Computed values

According to HSE06, interstitial carbon near the 4H-SiC(1-100)/SiO2 interface (in SiO2 (amorphous), d = 5.7 Å from interface 1, bonded neighbours 1 O + 1 Si and 1 O + 2 Si in charge states +2 and -2, respectively) (remark: one site in one model; this method missed its lab check) has a C-13 Fermi contact hyperfine constant A_iso of the most spin-polarized atom, charge state -1 of 64.5 MHz.